{"formula": "MoTi3S4Se4", "sg": "P3m1", "case": "on the lattice of MoSn3S4Se4", "xc": "SCAN+rVV10", "calculated E_gap [eV]": 0.0}
{"formula": "Pb2CuO2ClBr", "sg": "I4mm", "xc": "rSCAN", "calculated E_gap [eV]": 0.0}
{"formula": "AgAu3Hg4S4", "sg": "P-1", "xc": "r²SCAN", "calculated E_gap [eV]": 0.9}
{"formula": "TaCoPtAl", "sg": "F-43m", "xc": "vdW-DF-cx", "calculated E_gap [eV]": 0.0}
{"formula": "Zr3Te2", "sg": "I4/mmm", "case": "+3% biaxial strain in the (001) plane, other dimensions held", "xc": "r2SCAN+D3(BJ)", "calculated E_gap [eV]": 0.0}
{"formula": "CoPd2NiSi4", "sg": "Pm", "xc": "LAK", "calculated E_gap [eV]": 0.0}
{"formula": "BaPdS2", "sg": "Cmcm", "case": "-1% biaxial strain in the (001) plane", "xc": "r²SCAN", "calculated E_gap [eV]": 0.5}
{"formula": "YRuPO", "sg": "P4/nmm", "xc": "HISS", "calculated E_gap [eV]": 0.0}